Simulation summary

- rhombohedral CdZr<sub>2</sub>N (R3m, rhombohedral): r²SCAN enthalpy of formation -1.1 eV atom⁻¹
- trigonal VMoN<sub>2</sub> (P-3m1, trigonal): HSE06 enthalpy of formation -0.8 eV atom⁻¹